First-principles data

1. Zr3RhCo2Ga3 (space group P-62m), (10-10) surface, 6.0 Å film: PET-OMat-S (machine-learned potential) γ_surf 1.9 J m-2
2. tetragonal Bi2Ti (space group #140), (101) surface plane, 4.5 Å thin film: DFT-r2SCAN γ_surf 0.6 J m-2
3. BaYCo4P4 (space group P4/mmm), (101) surface, 14.1 Å film: DFT-r2SCAN γ_surf 1.2 J m-2
4. tetragonal C4NbTaTi2 (space group #99), (110) surface plane, 11.0 Å thin film: DFT-r2SCAN γ_surf 1.7 J m-2